| formula | symmetry | case | lab value | theory | remark | result |
|---|---|---|---|---|---|---|
| Y3ZnGa3Ge2 | No. 189 | - | - | DFT (LDA) | doubtful: it includes the strain energy of another functional's geometry | formation energy -0.68 eV/atom |
| RbLiZnSe2 | No. 119 | - | - | PBEsol+D3(BJ) | doubtful | hole mass (harmonic mean over directions) 0.549 m_e |
| CdHg3STe3 | No. 38 | -0.8% isotropic strain within the (001) plane | - | DFT-PBEsol | without LO-TO splitting | highest zone-center phonon frequency 221 cm-1 |
| ScInAl2N4 | No. 115 | at 5 GPa | - | DFT-PBEsol | - | volume 12.2 Å³/atom |
| Rb2InBiBr4Cl2 | P1 | - | - | DFT-PBEsol | - | longitudinal speed of sound in a polycrystal 2.334 km/s; transverse speed of sound in a polycrystal 1.101 km/s; elastic Debye temperature 110.5 K |
| Cu | No. 166 | - | Cu (fcc, Fm-3m): density = 8.933 g/cm³ (293 K, X-ray) | DFT-r2SCAN | - | density 9.225 g/cm³; mean distance to the nearest neighbour 2.521 Å; lattice constant a 2.521 Å; lattice constant c 18.71 Å; shortest distance from Cu to another atom 2.521 Å |
| LiCaSeCl | R3m | - | - | DFT-PBEsol | - | volume 29.3 Å³/atom |
| MoNi3Zn2 | No. 123 | - | - | DFT-PBEsol | - | elastic constant C33 236.2 GPa; elastic constant C44 133.7 GPa; Drude plasma energy (mean over directions) 5.223 eV; Drude plasma energy (in the basal plane) 5.384 eV; Drude plasma energy (along c) 4.886 eV; resistivity times mean free path, ρλ (mean over directions) 9.761 10⁻¹⁶ Ω m² |
| KSeO2F | P21/m | +1.6% uniaxial strain along [100], other dimensions held | - | evGW0@r²SCAN | - | computed smallest direct gap 7.623 eV |
| rock-salt AlN | - | -3.6% isotropic strain within the (001) plane | unstrained AlN (P63mc): electronic permittivity = 4.6, refractive index = 2.1 (infrared) | DFT-r2SCAN | - | lowest optical phonon at the zone centre (negative if imaginary) 300.1 cm⁻¹; mean electronic relative permittivity 4.652; long-wavelength refractive index (mean over directions) 2.157; birefringence (extraordinary less ordinary index) 0.072 |
| Ag2In2SnSb | P-4m2 | - | - | DFT-HSE06 | - | volume 25.3 Å³/atom |
| PtS2Cl2 | C2/m | +1.6% uniaxial strain along [010] | - | vdW-DF3-opt2 | - | lowest optical phonon at the zone centre (negative if imaginary) 99.05 cm⁻¹ |
| Na2Ca2PAs | No. 99 | - | - | DFT (LDA) | doubtful | hole mass (harmonic mean over directions) 3.187 m_e |
| TaNb2Au6Pb3 | Cmmm | on the lattice of TaNb2Au6Ga3 | - | DFT (LDA) | - | density of states within about 0.4 eV of the Fermi level 0.485 states/eV per atom |
| ZrHf2S2Se4 | P3m1 | - | - | HSE06+D3(BJ) | - | elastic constant C13 11.72 GPa; elastic constant C33 57.88 GPa; elastic constant C44 17.57 GPa; Poisson's ratio (Hill average) 0.206 |
| HfSn2S4Se2 | Cm | +1.2% biaxial strain in the (001) plane | - | HSE06+D3(BJ) | - | computed smallest direct gap 1.501 eV; energy relative to the unstrained cell 3.068 meV/atom; mean in-plane stress, positive in tension 1.768 GPa |